First-principles data

Within HISS, a Pb₇S₅Se₂(0 1 0) slab [P1̄, triclinic] (film thickness 8.5 Å) is found to have an ionization energy of 4.9 eV. Within HLE16, a Bi₂Co₂TaSc(1 0 0) slab [Pmn2₁, orthorhombic] (film thickness 4.3 Å) is found to have an ionization energy of 4.6 eV. Within SG4, the (110) surface of Cu2HgGeS2Te2 [Fmm2] (8.7 Å film) (remark: doubtful: the cells may differ in a second way, such as a distortion that only some of them made, so their differences needn't come from the stated change) is found to have an ionization energy of 4.6 eV. A two-dimensional (2D) nanosheet of Ti₂TeSe₆ [C2/m, monoclinic] (2L) was studied in r²SCAN+D3(BJ)+SOC, where its ionization energy equals 5.4 eV. a WNiO₄(0 1 0) slab [P2₁/c, monoclinic] (film thickness 9.3 Å) was studied in PBEsol, where its ionization energy equals 6.6 eV. Within HSE06, an Al₂In₃N₂P₃(112̄0) slab [R3m, rhombohedral] (film thickness 7.6 Å) (remark: doubtful: the run may have ended in a false, metastable or unconverged electronic or spin state) is found to have an ionization energy of 5.8 eV. an Al₂Ga₃As₄Sb(0 1 0) slab [Cm, monoclinic] (film thickness 8.2 Å) was studied in r²SCAN, where its ionization energy equals 5.3 eV. The (010) surface of PbCd2SeTe2 [Cm] (11.3 Å film) was studied in LDA, where its ionization energy equals 5.1 eV.